SiC in F-43m, in compression along [100], other stresses relaxed by GGA-PBEsol -> true compressive stress at 12% compression 28.5 GPa, true compressive stress at 14% compression 31.5 GPa, true compressive stress at 16% compression 34.3 GPa, true compressive stress at 18% compression 36.9 GPa, true compressive stress at 20% compression 39.6 GPa, true compressive stress at 22% compression 41.5 GPa